| formula | system | theory | shortest O–Y bond length [angstrom] | maximum O–Y bond length [angstrom] |
|---|---|---|---|---|
| hydroxylated bixbyite Y2O3(111), with 3.1 bridging OH per nm² | surface O atom (bonded to 3 Y; 0.6 Å below the surface's top heavy atom; one of 9 alike) | r2SCAN+rVV10 | 2.20 | 2.23 |